Calculated properties

Calculations on the reaction NH3 → NH2* + H* (dissociative adsorption) on Cu(110) clean surface (cell cross-section 1.08 nm² parallel to the surface) with transition-state theory on rev-vdW-DF2//r2SCAN+rVV10 (remark: r2SCAN+rVV10 missed its lab check on barriers) yield a log10 of the rate coefficient in s⁻¹ for crossing the barrier out of the adsorbed state at 400 °C of 2.6.
Calculations on a Hf atom (bonded to 4 N, and to 2 O of the surface) of intact adsorbed Hf(NEtMe)4 on Mo(110) surface with a 1/2 ML (2×1) oxygen overlayer in threefold sites (adsorbate coverage of 0.55 per nm²) with RPBE ΔSCF on r2SCAN+rVV10 geometries (remark: its lab check passed, but had no case like this; its calibration, in a metal, may not carry over; at best metastable, as a reacted form is lower; less sure for a transition metal in a compound) yield an E_B(Hf 4f7/2) (E_F = 0, calibrated to one experimental line) of 15.52 eV.
With r2SCAN + T-matrix and Boltzmann transport, we obtain for Ce on Zn's site in wurtzite ZnO (P63mc) (charge +2, no free-carrier scattering, 1e20 defects/cm³, averaged over directions) (remark: this method missed its lab check on dopants that give free carriers; the defect's scattering is probably a little low) a lattice thermal conductivity κ_L at 300 K including only the force-constant perturbation of the defect of 25.4 W/(m·K).
With r2SCAN, we obtain for the Mn-N pair (Mn on Ru's site and interstitial N) in Ru (P63/mmc) (96-site supercell, 1.90 Å apart, sharing 2 host neighbours, N beside 5 Ru) a change in total relaxation volume on association of the two defects of -1.1 Å^3, a largest displacement among the host lattice atoms of 0.13 angstrom, a q_Bader(Mn) of 0.80 e, a closest Mn-Ru contact of 2.56 angstrom, a displacement of Mn from the ideal lattice site of 0.13 angstrom and a q_Bader(N) of -1.15 e.
With r2SCAN, we obtain for osmium diffusion via vacancies in V2N (P-31m) (occupying the V lattice site, associated with a missing V atom) (remark: this method missed its lab check) a Q at fixed vacancy concentration of 2.40 eV.
Calculations on a shorted capacitor of polar (Pca21) HfO2 (001) between Mo(110) electrodes (8 cation planes thick, bcc Mo strained to fit the film, abrupt single-domain model, polarization counted from cubic fluorite, with 1/2 N added for each outermost cation at its top interface, polarized toward the top interface) with TASK on r2SCAN+rVV10 geometries (remark: not checked against measurements) yield a top-interface n-type SBH change from its stoichiometric value of -0.56 eV.
Calculations on an In atom (bonded to 6 O; 3.71 Å from the defect) at an O vacancy with one H 2.4 Å away (charge -1; as H on metal; the missing O was bonded to 2 In, 1 Ga and 1 Zn; the metals nearest to the vacant site are In at 1.5 Å, In at 1.8 Å, Zn at 2.6 Å, Ga at 2.9 Å and Zn at 3.7 Å) in amorphous In-Ga-Zn-O (In:Ga:Zn = 5:1:3) with r2SCAN (remark: such values missed their lab check, which had only other elements; a learned potential made the glass; it may ionize in a larger cell; metals trap two of the electrons, and in HSE06 such forms are almost never as stable as charge +1) yield a quadrupole coupling constant C_Q of ¹¹⁵In of 130 MHz and an asymmetry parameter of the nuclear quadrupole interaction of 0.21.
Calculations on an osmium atom occupying a gallium lattice site in GaN (charge +2, spin 1/2, about Cs symmetry, nucleus: Ga with 4 N at 1.91 to 2.06 Å, 3.17 Å from the atom with the most spin, mean of 2 alike) with r2SCAN on HSE06 geometries yield a nuclear quadrupole coupling constant (NQCC) of gallium-69 of 35.7 MHz and an integrated spin magnetization in the atom's Voronoi volume of 0.013 electrons.
Calculations on the reaction Ti(CH3NCH2)(N(CH3)2)Cl2* → Ti(N(CH3)2)Cl2* + CH3NCH2* on Si/Ti-terminated Ti5Si3(0001) with RPBE//rev-vdW-DF2 (remark: this method puts whole depositions too far uphill; the program warned about an electronic state) yield a ΔE_r (each adsorbed species calculated separately) of -0.96 eV.
Calculations on the reaction O-H* + O-AlMe2* → (O)2AlMe* + CH4 (later ligand exchange; following O-H* + AlMe3 → O-AlMe2* + CH4; the grafted Al is bonded to one O and one OH of the surface) on hydroxylated hexagonal La2O3(0001) surface with 10.0 OH/nm² (cell cross-section 1.20 nm² parallel to the surface) with transition-state theory on HSE06-D3(BJ)//r2SCAN+rVV10 (remark: r2SCAN+rVV10 missed its lab check on barriers; may be largely strain; other bonds change too) yield a log k (base 10, s⁻¹), 100 °C of -3.4, a log k (base 10, s⁻¹), 200 °C of -0.1, a log k (base 10, s⁻¹), 300 °C of 2.0 and a log k (base 10, s⁻¹), 400 °C of 3.5.
With HSE06, we obtain for an osmium atom occupying a hafnium lattice site in baddeleyite-type HfO2 (charge -1, spin 1/2, about C1 symmetry, nucleus: O with 3 Hf at 2.07 to 2.12 Å, 2.69 Å from the atom with the most spin) a Fermi contact hyperfine coupling a_iso of ¹⁷O of -33.5 MHz, an anisotropic ¹⁷O hyperfine coupling constant b (A∥ = a + 2b) of -7.12 MHz, an e²qQ/h for ¹⁷O of 1.45 MHz, a nuclear quadrupole coupling asymmetry η of 0.48, an integrated spin magnetization in the atom's Voronoi volume of 0.051 electrons and a s-orbital spin population in the atom's PAW sphere of 0.004 electrons.
Calculations on interstitial H near the interface of pseudomorphic Ge on Si(001) (0.0 Å into the Si from interface 1, bonded to 1 Ge + 1 Si at charge +1, bonded to 1 Si at charge -1) with HSE06 (remark: one site in one model; shallow levels aren't counted) yield a thermodynamically stable charge state across the entire band gap of Ge of -1 e.